Simulation summary

At the r²SCAN+SOC level, AuAg [Pmmn, no. 59] shows a mean density of states in a window of roughly ±0.2 eV centred on EF of 0.246 states/eV per atom and an average Fermi velocity of 11.68 10⁵ m/s.
According to PET-OMAD-S+D3(BJ) (machine-learned potential), ordered CdSe0.5S0.5 [P-4m2, no. 115] has an average volume per atom of 25.6 Å³ per atom.